{"formula": "P2S6Sn", "sg": "#146", "xc": "r²SCAN+rVV10", "ρ [g/cm3]": 3.05, "decomposition energy (negative if stable) [meV per atom]": -47}
{"formula": "AsNaPb", "sg": "#186", "xc": "r2SCAN meta-GGA", "ρ [g/cm3]": 5.55, "decomposition energy (negative if stable) [meV per atom]": 34, "E_coh per atom [eV/atom]": 2.61}
{"formula": "Na6MgCH4I8", "sg": "#44", "xc": "r2SCAN meta-GGA", "ρ [g/cm3]": 3.43, "decomposition energy (negative if stable) [meV per atom]": 83, "E_coh per atom [eV/atom]": 2.82}
{"formula": "Br3I3Na", "sg": "#1", "xc": "r2SCAN meta-GGA", "ρ [g/cm3]": 4.04, "decomposition energy (negative if stable) [meV per atom]": 18, "E_coh per atom [eV/atom]": 1.81}
{"formula": "TaBr2F2", "sg": "Immm", "xc": "rev-vdW-DF2", "ρ [g/cm3]": 5.79}
{"formula": "Ge3NbO9Rb", "sg": "#188", "xc": "r²SCAN+rVV10", "ρ [g/cm3]": 4.11, "decomposition energy (negative if stable) [meV per atom]": 36, "E_coh per atom [eV/atom]": 5.43}
{"formula": "GeSTh", "sg": "#139", "xc": "r2SCAN meta-GGA", "ρ [g/cm3]": 8.28, "decomposition energy (negative if stable) [meV per atom]": -93, "E_coh per atom [eV/atom]": 5.84, "total density of states (TDOS) at EF [per eV per atom]": 0.21, "measured": "GeSTh (tetragonal, P4/nmm): density 8.46 g/cm³ (powder, X-ray density)"}
{"formula": "Li2NaP3Zn3", "sg": "#44", "xc": "r²SCAN+rVV10", "ρ [g/cm3]": 3.66, "decomposition energy (negative if stable) [meV per atom]": 76, "E_coh per atom [eV/atom]": 2.76}
{"formula": "Al2Be2Mn", "sg": "#2", "xc": "r2SCAN meta-GGA", "ρ [g/cm3]": 3.26, "decomposition energy (negative if stable) [meV per atom]": 286, "E_coh per atom [eV/atom]": 3.51, "total density of states (TDOS) at EF [per eV per atom]": 0.34}
{"formula": "Ti3Mo2Cd", "sg": "P-3m1", "xc": "r2SCAN meta-GGA", "ρ [g/cm3]": 7.55, "decomposition energy (negative if stable) [meV per atom]": 91, "E_coh per atom [eV/atom]": 4.43, "total density of states (TDOS) at EF [per eV per atom]": 0.86}
{"formula": "AuLuTe2", "sg": "#113", "xc": "r²SCAN+rVV10", "ρ [g/cm3]": 9.60, "decomposition energy (negative if stable) [meV per atom]": 63, "E_coh per atom [eV/atom]": 4.28}
{"formula": "N2SrTa", "sg": "#129", "xc": "r2SCAN meta-GGA", "ρ [g/cm3]": 7.77, "decomposition energy (negative if stable) [meV per atom]": 179, "E_coh per atom [eV/atom]": 6.01, "total density of states (TDOS) at EF [per eV per atom]": 0.56}
{"formula": "FNO2Th2", "sg": "#166", "xc": "r2SCAN meta-GGA", "ρ [g/cm3]": 9.66, "decomposition energy (negative if stable) [meV per atom]": 11, "E_coh per atom [eV/atom]": 7.53}
{"formula": "LiS8Sb5", "sg": "#2", "xc": "r²SCAN+rVV10", "ρ [g/cm3]": 4.27, "decomposition energy (negative if stable) [meV per atom]": 0, "E_coh per atom [eV/atom]": 3.33}
{"formula": "AuKS2", "sg": "#127", "xc": "r²SCAN+rVV10", "ρ [g/cm3]": 5.19, "decomposition energy (negative if stable) [meV per atom]": -35, "E_coh per atom [eV/atom]": 3.41}
{"formula": "BBe2CuS4", "sg": "#31", "xc": "r2SCAN meta-GGA", "ρ [g/cm3]": 3.21, "decomposition energy (negative if stable) [meV per atom]": 5, "E_coh per atom [eV/atom]": 4.52}